Calculated properties

gallium zinc oxide (amorphous, 5 Ga per 1 Zn), O atom (neighbours Ga at 1.84 Å (which has 4 O), Ga at 1.89 Å (3 O), Ga at 1.94 Å (5 O); 2.78 Å from the defect) at an O vacancy (charge +1; the missing O was bonded to 3 Ga; nearest metals Ga at 1.6 Å, Ga at 2.3 Å, Ga at 2.5 Å, Ga at 2.9 Å and Ga at 3.3 Å) by LAK on r²SCAN geometries (remark: not checked against measurements; a learned potential made the glass; it may ionize in a larger cell; this form is never the stable one in HSE06) → ¹⁷O Fermi contact term -71.0 MHz, ¹⁷O hyperfine principal value (smallest in magnitude) -64.9 MHz, oxygen-17 principal hyperfine parameter A of intermediate magnitude -65.0 MHz, ¹⁷O hyperfine principal value (largest in magnitude) -83.1 MHz
amorphous MoO3 with 4.1 OH per nm² (a model of molybdenum's native oxide), reaction Hf(OiPr)4 → Hf(OiPr)3* + OiPr* (Hf(OiPr)4 = tetraisopropoxohafnium), 1.46 nm² cell by HSE06-D3(BJ)//r²SCAN+rVV10 (remark: r2SCAN+rVV10 missed its lab check on barriers; from a constrained structure, not a true saddle; one patch of a glass that a learned potential made) → transition-state level, with the zero of energy at the separated reactants -1.36 eV
anatase-phase TiO2 with 2 In substituted for Ti and 1 O atom removed in a cell of 12 formula units, lowest-energy configuration found, zero stress, space group P1 by r²SCAN+rVV10 (remark: not checked against measurements) → O-projected weight of the valence band edge 0.96, Ti character of the CBM 0.93, O character of the CBM 0.07
hydroxylated monoclinic ZrO2(-111), with 4.5 bridging OH per nm², reaction O-H* + MoCp2H2 → O-MoH2(C5H5)* + CpH (MoCp2H2 = bis(cyclopentadienyl)dihydridomolybdenum), 1.33 nm² cell by rev-vdW-DF2//r²SCAN+rVV10 (remark: not checked against measurements) → reaction energy to the adsorbed products, relative to the separated reactants 0.19 eV, E(separated products) − E(separated reactants) 0.16 eV, energy of desorption of the volatile product -0.03 eV